Computed values

r²SCAN+rVV10 predicts that an unsupported 2-cation-layer (010) slab cleaved from ferroelectric o-HfO2 (Pca21) (polar axis c, with 2 × (O replaced by 2 F) on each face per 26 Å² cell) (remark: not checked against measurements; it may have no barrier to the lower form; only metastable) has an E_surf (mean of both faces, relative to the crystal and free HF and H2O at 0 K) of -0.86 J/m^2, an E_form referenced to monoclinic P21/c bulk and free molecular HF and H2O at 0 K of -660.7 meV per cation and an E − E_min (E_min: lowest energy found for this film) of 484 meV per cation.

RPBE on rescaled PBEsol geometries gives a (597)-oriented surface of NiSi2 (nickel disilicide) (fluorite structure, unreconstructed, terrace ending in a whole Si-Ni-Si layer, vicinal to (111), lowest-energy edge termination in PBEsol at midway chemical potentials, whose least coordinated atom is Si with 5 neighbours, stoichiometric) (remark: not checked against measurements) an E_surf of 1.02 J/m^2.

PBEsol on r²SCAN+rVV10 geometries gives a free-standing (010) film of 6 cation layers cut from antipolar orthorhombic (Pbca) ZrO2 (indexed on a 10.1 × 5.3 × 5.1 Å cell, at +1.5% biaxial strain, bare) (remark: not checked against measurements; it may have no barrier to the lower form; only metastable) an E_surf (mean of both faces, relative to the equally strained crystal) of 1.44 J/m^2, an excess energy over the strain-free bulk monoclinic polymorph (P21/c) of 460.6 meV per cation and an absolute difference in E_vac between the top and bottom surfaces of 0.00 eV.

one-shot HSE06 on r²SCAN+rVV10 orbitals and geometries predicts that a free-standing (01-11) film of hexagonal La2O3, space group P-3m1, 6 cation layers thick (indexed on a 3.9 × 3.9 × 6.1 Å cell, 2×1 cell, with 3 × (O replaced by 2 F) on each face per 55 Å² cell) (remark: not checked against measurements) has an E_surf (mean of both faces, relative to the crystal and free HF and H2O at 0 K) of -1.68 J/m^2, an energy relative to the bulk hexagonal (P-3m1) phase and free HF and H2O at 0 K of -478.5 meV per cation, a substitution energy per O replaced with 2 F, relative to the clean slab, with HF as reactant and H2O as by-product (negative if exothermic) of -2.681 eV and an IE shift vs. bare film (from bulk Ev, avg. of both faces) of 1.29 eV.

GGA-PBEsol predicts that the (210) surface of Rh (Fm-3m) (unreconstructed, vicinal to (110)) (remark: not checked against measurements) has an E_surf of 3.04 J/m^2.

one-shot HSE06 on r²SCAN+rVV10 orbitals and geometries gives a free-standing (001) film of 6 cation layers cut from tetragonal (P42/nmc) Hf0.5Zr0.5O2 (indexed on a 3.6 × 3.6 × 5.2 Å cell, Hf and Zr in alternate planes, with 4 H2O taken up on each face per 26 Å² cell) (remark: the same calculation in r2SCAN+rVV10 missed its lab check; it may have no barrier to the lower form; only metastable) an E_surf (mean of both faces, relative to the crystal and free H2O at 0 K) of -0.46 J/m^2.

RPBE on rescaled PBEsol geometries gives a (4-1-30)-oriented surface of hexagonal Co (cobalt metal) (#194) (unreconstructed, terrace ending in a close pair of planes, vicinal to (10-10), second lowest-energy edge termination in PBEsol, whose least coordinated atom is Co with 5 neighbours) (remark: not checked against measurements) an E_surf of 2.34 J/m^2. Measurements on Co (Fm-3m) find a mean surface energy of 2.282 J/m² (high temperature, near melting point).